{"formula": "MoN2Ti", "sg": "P3m1", "case": "neutral V(N) (site 2 of 4), 32-atom cell", "xc": "DFT-PBEsol", "mean density of states in a window of roughly ±0.4 eV centred on E_F [states/eV per atom]": 0.566}
{"formula": "PdS3Se2Ta2Te", "case": "2D sheet", "xc": "AM05", "mean density of states in a window of roughly ±0.4 eV centred on E_F [states/eV per atom]": 0.224}
{"formula": "θ-CuGa2", "xc": "DFT (r2SCAN)", "mean density of states in a window of roughly ±0.4 eV centred on E_F [states/eV per atom]": 0.238}
{"formula": "palladium diselenide", "sg": "Pa-3", "xc": "DFT-PBE", "mean density of states in a window of roughly ±0.4 eV centred on E_F [states/eV per atom]": 0.562}
{"formula": "211 MAX phase vanadium aluminium carbide", "case": "P(C), 1 in 8", "xc": "DFT-PBEsol", "mean density of states in a window of roughly ±0.4 eV centred on E_F [states/eV per atom]": 0.598}
{"formula": "rocksalt yttrium monoarsenide", "case": "neutral Y(i), 32-atom cell", "xc": "DFT-PBE", "mean density of states in a window of roughly ±0.4 eV centred on E_F [states/eV per atom]": 0.213}
{"formula": "GeSiW", "sg": "I4mm", "xc": "DFT-PBE", "mean density of states in a window of roughly ±0.4 eV centred on E_F [states/eV per atom]": 0.192}
{"formula": "C2SiTa", "sg": "P3m1", "xc": "DFT-PBE", "mean density of states in a window of roughly ±0.4 eV centred on E_F [states/eV per atom]": 0.293}
{"formula": "AgAl6", "sg": "C2/m", "case": "neutral Al(Ag), 28-atom cell", "xc": "DFT (r2SCAN)", "mean density of states in a window of roughly ±0.4 eV centred on E_F [states/eV per atom]": 0.334}
{"formula": "HfSe6TaZr", "case": "2D sheet", "xc": "DFT (r2SCAN)", "mean density of states in a window of roughly ±0.4 eV centred on E_F [states/eV per atom]": 0.299}
{"formula": "AsGePSn", "sg": "Cm", "case": "neutral Sn(P), 36-atom cell", "xc": "DFT-PBEsol", "mean density of states in a window of roughly ±0.4 eV centred on E_F [states/eV per atom]": 0.304}
{"formula": "NbSi2C3", "sg": "P3m1", "case": "neutral Nb interstitial, 24-atom cell", "xc": "DFT-PBE", "mean density of states in a window of roughly ±0.4 eV centred on E_F [states/eV per atom]": 0.256}
{"formula": "manganese bismuthide (11-20)", "sg": "P63/mmc", "case": "6.5 Å film", "xc": "DFT (LDA)", "mean density of states in a window of roughly ±0.4 eV centred on E_F [states/eV per atom]": 0.625, "DOS spin polarization near E_F [%]": -23.07, "highest spin magnetic moment among all atomic sites [μ_B]": 4.249}
{"formula": "AlIn5Pt3", "sg": "P3m1", "xc": "DFT-PBE", "mean density of states in a window of roughly ±0.4 eV centred on E_F [states/eV per atom]": 0.393}
{"formula": "FeNi3", "sg": "I4/mmm", "xc": "DFT-PBEsol", "mean density of states in a window of roughly ±0.4 eV centred on E_F [states/eV per atom]": 0.979, "DOS spin polarization near E_F [%]": -53.59, "highest spin magnetic moment among all atomic sites [μ_B]": 2.754, "lab value": "FeNi3 (phase not stated): ordered moment = 2.97 μB (for Fe, ordered alloy, order about 0.9 assumed, neutron diffraction)"}
{"formula": "C3Hf2N5Zr6", "sg": "C2", "xc": "DFT-PBE", "mean density of states in a window of roughly ±0.4 eV centred on E_F [states/eV per atom]": 0.256, "ΔE_mix vs. I4/mmm HfZr3N4 and I4/mmm HfZr3C4 [meV per atom]": -53.63}
{"formula": "TaWMo2Se8", "sg": "Pmm2", "xc": "optB88-vdW", "remark": "doubtful", "mean density of states in a window of roughly ±0.4 eV centred on E_F [states/eV per atom]": 0.274}
{"formula": "Al2C4Mo3Nb3", "sg": "P-3m1", "xc": "DFT (LDA)", "mean density of states in a window of roughly ±0.4 eV centred on E_F [states/eV per atom]": 0.493}
{"formula": "Janus PtSSe", "xc": "rev-vdW-DF2", "mean density of states in a window of roughly ±0.4 eV centred on E_F [states/eV per atom]": 0.201}
{"formula": "rocksalt zirconium(III) nitride", "case": "neutral N(i), 32-atom cell", "xc": "AM05", "mean density of states in a window of roughly ±0.4 eV centred on E_F [states/eV per atom]": 0.330}
{"formula": "CoNiSi4", "sg": "Pmmn", "xc": "DFT-PBE", "mean density of states in a window of roughly ±0.4 eV centred on E_F [states/eV per atom]": 0.189}
{"formula": "TaW3Si8", "sg": "P4/mmm", "case": "Mo substituting for W (site 2 of 2), 1 in 6", "xc": "vdW-DF-cx", "mean density of states in a window of roughly ±0.4 eV centred on E_F [states/eV per atom]": 0.228}
{"formula": "indium metal", "sg": "Fm-3m", "case": "Sb(In), 1 in 27", "xc": "PW91", "mean density of states in a window of roughly ±0.4 eV centred on E_F [states/eV per atom]": 0.458}
{"formula": "alpha-scandium", "xc": "DFT (LDA)", "mean density of states in a window of roughly ±0.4 eV centred on E_F [states/eV per atom]": 1.639}